[r2SCAN] TTCP (TetCP), (100) slab, Ca-terminated, with CaO, 2 O and O beneath, from the bulk band edges: CBM depth below vacuum = -0.1 eV
[r2SCAN] (110)-oriented CuAuSn surface in I4/mmm, Cu-terminated, with AuSn beneath: work function Φ = 4.4 eV
[r2SCAN] (110)-oriented BiCu3S4 surface in I-42m, terminated by half a layer of S, with 2 Cu beneath and, on the other side, terminated by half a layer of S, with BiCuS2 beneath: mean E_surf = 0.40 J/m², average isotropic surface stress (positive = tensile) = 0.4 N/m
[HSE06] Cu2OsCl6 in R-3: theoretical monolayer bandgap Eg = 1.26 eV
[r2SCAN] CaFeO3 in P21/c, (10-1) surface, ending in 2 O over O: specific surface energy = 1.0 J/m²
[r2SCAN] (10-10)-oriented 2H-calcium digermanide surface, terminated by half a layer of Ge, with CaGe beneath: specific surface energy = 0.8 J/m²
[r2SCAN+rVV10 with HSE06 band edges] molybdenite (moly disulfide) in P6_3/mmc, Li interstitial defect (Li_i): (+/0) thermodynamic transition level above the valence band edge = 1.38 eV, (+/0) thermodynamic transition level below the conduction band edge = 0.09 eV
[HSE06] (110)-oriented Ba2TiVO6 surface in I4/mmm, Ba2O2-terminated, with TiVO4 beneath, from the bulk band edges: CBM depth below vacuum = 1.0 eV
[r2SCAN] HfNb2C3 in P-3m1: heat of formation = -0.8 eV/atom
[HSE06] PtN2S2 in C2/m, substitutional C impurity at the N site (CN): (+/0) thermodynamic transition level above the valence band edge = 1.50 eV, (+/0) thermodynamic transition level below the conduction band edge = 1.16 eV, (0/-) thermodynamic transition level above the valence band edge = 1.98 eV, (0/-) thermodynamic transition level below the conduction band edge = 0.69 eV
[r2SCAN+rVV10] (101)-oriented Ba3Al2P4 surface in Pnma, terminated by 2 Ba, with Ba beneath: occupied surface-state energy relative to the VBM = 0.23 eV, direction-averaged surface stress (tensile positive) = 0.7 N/m
[HSE06] monoclinic zirconium(IV) oxide, Ge–Mg complex (GeZr–MgZr) (remark: the host may rearrange around Ge_Zr–Mg_Zr(0)): metastable (0/-) thermodynamic transition level above the valence band edge = 1.88 eV, metastable (0/-) thermodynamic transition level below the conduction band edge = 3.32 eV
[HSE06] Dy3AgGeS7 in P63, Ge-on-Dy antisite (remark: further charges may be stable; 4f levels left out): (0/-) thermodynamic transition level above the valence band edge = 0.58 eV, (0/-) thermodynamic transition level below the conduction band edge = 2.34 eV
[HSE06] SiC in F-43m, Te migration by the vacancy mechanism, 3C, on Si's site, paired with a vacancy of Si, charge +1, unpaired electrons: 1: barrier to long-range migration in three dimensions = 6.19 eV, highest TS energy among impurity hops = 5.31 eV
[r2SCAN] (001)-oriented GdRu2P2 surface in I4/mmm, terminated by half a layer of Gd, with P beneath: magnetic moment within the atomic spheres of the uppermost Gd atoms = 7.11 Bohr magnetons
[r2SCAN] (100)-oriented BaCaSn surface in Pnma, Ba-terminated, with Ca beneath: specific surface energy = 0.6 J/m²